Simulation summary

r2SCAN+rVV10 predicts that I41/amd Sn(100) on P31c Ge3N4(10-10) has a shortest nearest-neighbor distance across the interface of 2.07 angstrom and an interfacial dipole shift of -0.829 eV.

r2SCAN+rVV10 gives tetragonal YSi2(101) deposited on Tl2BeF4(001) a shortest nearest-neighbor distance across the interface of 2.22 angstrom and an interfacial dipole shift of -0.0103 eV.

r2SCAN+rVV10 gives Fe3Al(100) deposited on Co3O4(100), fit 2 a shortest nearest-neighbor distance across the interface of 1.79 angstrom and an interfacial dipole shift of -1.45 eV.

r2SCAN+rVV10 predicts that IrSi(011) deposited on Ag3PSe4(110) has a shortest nearest-neighbor distance across the interface of 2.33 angstrom and an interfacial dipole shift of -0.149 eV.

r2SCAN+rVV10 gives Cu(110) deposited on BP(110) a shortest nearest-neighbor distance across the interface of 2.09 angstrom and an interfacial dipole shift of -0.904 eV.

r2SCAN+rVV10 predicts that P63/mmc Ta2GaC(0001) on R-3m CaCN2(01-12) has a shortest nearest-neighbor distance across the interface of 2.18 angstrom and an interfacial dipole shift of 2.65 eV.

r2SCAN+rVV10 predicts that TiGa3(001) deposited on Cu3NbS4(110), fit 3 has a shortest nearest-neighbor distance across the interface of 2.29 angstrom and an interfacial dipole shift of -1.51 eV.

r2SCAN+rVV10 gives CoAl(100) deposited on 4H SiC(10-10) a shortest nearest-neighbor distance across the interface of 1.87 angstrom and an interfacial dipole shift of -1.07 eV.

r2SCAN+rVV10 gives P63/mmc Ti(0001) on F-43m AlP(111)A a shortest nearest-neighbor distance across the interface of 2.41 angstrom and an interfacial dipole shift of -0.110 eV.

r2SCAN+rVV10 gives Sc5Si3(10-10) deposited on GdScO3(001) a shortest nearest-neighbor distance across the interface of 1.99 angstrom and an interfacial dipole shift of 0.446 eV.

r2SCAN+rVV10 gives Fm-3m Ag(111) on R-3m NaLuS2(0001) a shortest nearest-neighbor distance across the interface of 2.90 angstrom and an interfacial dipole shift of 1.60 eV.

r2SCAN+rVV10 predicts that Mo3Ge(100) deposited on SiO2(001) [P4_12_12] has a shortest nearest-neighbor distance across the interface of 2.15 angstrom and an interfacial dipole shift of -2.23 eV.

r2SCAN+rVV10 gives ScPd3(100) deposited on BaSnO3(100) a shortest nearest-neighbor distance across the interface of 2.28 angstrom and an interfacial dipole shift of 0.348 eV.

r2SCAN+rVV10 gives Al(110) deposited on CuInSe2(110) a shortest nearest-neighbor distance across the interface of 2.39 angstrom and an interfacial dipole shift of -0.608 eV.

r2SCAN+rVV10 gives Ag(100) deposited on ZnIn2Te4(100) a shortest nearest-neighbor distance across the interface of 2.73 angstrom and an interfacial dipole shift of -0.741 eV.

r2SCAN+rVV10 predicts that Al(111) deposited on Sr3V2O8(0001) has a shortest nearest-neighbor distance across the interface of 1.88 angstrom and an interfacial dipole shift of 3.30 eV.